DFT results

Q: What does r²SCAN give for the F-43m SiGe host with carbon incorporated at 0.926% of the germanium lattice positions (2.2×10²⁰ cm⁻³) (ordered alloy, periodically repeated neutral dopants, lattice constants fixed at the undoped r2SCAN values, no SOC) (remark: the same calculation in HSE06 missed its lab check)?
A: The calculated doped-minus-undoped band gap difference using the host-like band edges is -0.002 eV.

Task: estimate the r²SCAN result for an O atom (bonded to 2 In and 1 Ga at 1.83 to 2.11 Å) in low-density amorphous InGaZnO₄ (5.53 g/cm³) (pristine, quenched model 2) (remark: such values missed their lab check; a learned potential made the glass).
Answer: C_Q (e²qQ/h) of ¹⁷O 5.46 MHz and EFG asymmetry parameter η 0.55

Q: What does r²SCAN give for B on Ga's site in beta-Ga2O3 (C2/m) (tetrahedral Ga site, neutral, B relaxed off the site)?
A: The off-center displacement of B is 0.57 angstrom.

Task: estimate the r2SCAN ΔSCF on r2SCAN+rVV10 geometries result for a C atom (in C12H33HfN4; bonded to 3 H and N; one of 4 alike) of reacted Hf(NEtMe)4 (turned into C12H33HfN4 (with H from the slab, on O and Zr)) on hydroxylated monoclinic ZrO₂ (1̄11) facet with 4.5 μ-OH groups per nm² (adsorption density 0.75 nm⁻²) (remark: its lab check passed, but had no case like this; other products may be lower).
Answer: C 1s binding energy (referenced to the vacuum level of the adsorbate-free surface, calibrated to one measured line) 290.24 eV

Q: What does transition-state theory on optB88-vdW//r2SCAN+rVV10 give for the reaction O-H* + HfI4 → O-HfI3* + HI at a full inhibitor layer of trimethoxy(propyl)silane (bound by Si(nPr)(OMe)3 + H* → SiC5H13O2* + CH4O; 2.8 per nm²) on amorphous SiO2 with 4.1 OH per nm² (1.45 nm² cell, gas at 10 Pa) (remark: not checked against measurements; one patch of a glass that a learned potential made; the slab has a lower form; with estimated vibrations)?
A: The Arrhenius Ea of the reaction from the adsorbed state at 250 °C is 1.82 eV, the log10 of the first-order rate constant for reaction of the adsorbed species, in s⁻¹, at 250 °C is -4.5, the log10(k_rev/s⁻¹) at 250 °C is 12.5 and the log10 of the probability of reaction per gas-surface collision at 250 °C is -16.9.

Q: What does HSE06 + transition-state theory with a kT/h prefactor give for a Si dangling bond (backed by three Si, a centre of the Pb family) near the interface of Si2N2O on Si(001) (0.8 Å into the Si from interface 1, total charge +1, reaction: Si-H → bare Si + H in a nearby bond) (remark: one path at one site in one model; this method missed its lab check)?
A: The log10 of the ZPE-corrected reverse rate constant in s⁻¹ at 125 °C is 2.6 and the log10 of the ZPE-corrected reverse rate constant in s⁻¹ at 400 °C is 7.1.

Task: estimate the r2SCAN+rVV10 result for a free-standing (211) slab of antipolar orthorhombic (Pbca) Hf₀.₅Zr₀.₅O₂ with 2 cation layers (indexing cell: 10.0 × 5.2 × 5.1 Å, cation order: alternating Hf/Zr planes, adsorbates: none) (remark: not checked against measurements; it may have no barrier to the lower form; only metastable; the k-mesh can miss a band edge).
Answer: higher of the two faces' vacuum levels minus the valence band edge energy 6.96 eV, ionization potential (IP) at the face with the lower vacuum level 6.92 eV, E_vac − E_CBM at the surface with the higher vacuum level 2.88 eV, EEA on the low-vacuum-level side of the slab 2.84 eV and calculated energy gap (counting any surface states) 4.1 eV

Q: What does r2SCAN+rVV10 give for the reaction Hf(NMe2)4 → C8H23HfN4* + H* (by C-H scission; Hf(NMe2)4 = tetrakis(dimethylamido)hafnium) at a full inhibitor layer of 3-hexyne (bound by hexyne → C6H9* + ½ H2; 3.0 per nm²) on bare Pt(111) (1.67 nm² cell) (remark: not checked against measurements; a product has no bond to the surface, and might desorb)?
A: The adsorbed-product state energy with respect to the isolated reactants is 0.27 eV.

Task: estimate the rev-vdW-DF2//PBE0-D3(BJ) result for the gas-phase reaction Co(Me-amd)2 → Co + CH3NC(CH3)N(CH3)N(CH3)C(CH3)NCH3 (Me-amd: N,N'-dimethylacetamidinate) (remark: not checked against measurements; a ground state's spin is unsure).
Answer: reaction enthalpy at 298 K 430.9 kJ mol⁻¹

Task: estimate the PBEsol result for TiO₂ (anatase, 12 f.u.) with 1 of the Ti sites occupied by Zn and 1 of the O sites vacant (most stable arrangement identified, unstressed, Cm (No. 8), ideal anatase frame with a ≤ b, mechanically clamped monodomain at 0 K) (remark: the same calculation in r2SCAN+rVV10 missed its lab check).
Answer: effective dielectric constant along the b axis over a ±1 MV/cm field range 50.3, polarization change ΔP along b under a field of 1 MV/cm applied in the stiffer sense 4.36 μC/cm², charged energy density for a b-axis field of 1 MV/cm with the dielectrically stiffer polarity 2.17 J/cm³, P_ind along b at 1 MV/cm (softer field polarity) 4.38 μC/cm² and stored energy density ∫E dP from 0 to 1 MV/cm along b, on the softer side of the P–E curve 2.18 J/cm³

Q: What does transition-state theory on r2SCAN+rVV10 give for bis(2,4-dimethylpentadienyl)ruthenium adsorbed on β-Si₃N₄(0001) with 6.0 OH/nm² and 6.0 NH/nm² (simulation cell cross-section 1.50 nm²) (remark: not checked against measurements; the slab has a lower form)?
A: The Arrhenius Ea for molecular desorption at 250 °C is 0.77 eV, the log₁₀ of the Arrhenius prefactor for desorption of the intact molecule, in s⁻¹, at 250 °C is 17.7, the log10 of the molecular desorption rate constant in s⁻¹ at 150 °C is 8.5, the log10 of the molecular desorption rate constant in s⁻¹ at 250 °C is 10.3, the log10 of the molecular desorption rate constant in s⁻¹ at 350 °C is 11.4 and the log10 of the molecular desorption rate constant in s⁻¹ at 450 °C is 12.3.

Q: What does r2SCAN+rVV10 give for wz-ZnO:Li,Y with 4.17% Li and 4.17% Y as percentages of all cation sites (cell and ions relaxed to zero stress, single Zn₄₄Li₂Y₂O₄₈ SQS cell)?
A: The crystal volume per cation-sublattice site is 23.68 Å³, the axial ratio is 1.596 and the mean wurtzite internal parameter u is 0.3827.

Task: estimate the r2SCAN+rVV10 result for the reaction Si-C + HBr → Si-Br + H-C of one molecule with one Si-C bond in amorphous SiBCN with 8% H (modelled as Si28B24N54C8H10) (at one 1.77 Å bond picked for a low product, with the attacked Si bonded to 2 N and 1 C, and the leaving C to 1 B and 2 Si at angles of 110° and 117° to the bond) (remark: this method missed its lab check on reaction energies; the glass is a bond-switching model; other bonds change too; this glass's gap and easiest reactions may be those of defects; the molecule splits at another bond first; the attacked bond doesn't fully break).
Answer: Gibbs free energy of reaction at 25 °C with each gas at 1 bar -2.05 eV, Gibbs free energy of reaction at 400 °C with each gas at 1 bar -1.43 eV and Gibbs free energy of reaction at 900 °C with each gas at 1 bar -0.61 eV

Q: What does r2SCAN+rVV10 give for SiHCl₃ adsorbate on the clean (110) surface of tungsten (non-dissociative adsorption, θ = 0.88 nm⁻²) (remark: at best metastable, as a reacted form is lower in r2SCAN+rVV10)?
A: The Bader charge on the adsorbate (net, positive for electron loss) is -0.10 e and the Φ(with adsorbate) − Φ(without adsorbate) is -1.14 eV.

Q: What does PBEsol + non-self-consistent spin-orbit coupling on rescaled r2SCAN geometries give for a freestanding (001) thin film (t = 2.28 nm) of TaP (I4₁md) (asymmetric slab of 16 atomic layers, Ta-terminated top surface) (remark: functionals differ widely on its moments)?
A: The DOS at EF is 0.355 states/(eV atom).

Q: What does DD-r2SCAN give for Fᵢ diffusion in sapphire (Al₂O₃) (path: the lowest for long-range travel within one plane, charge +1) (remark: not checked against measurements)?
A: The Em is 2.66 eV.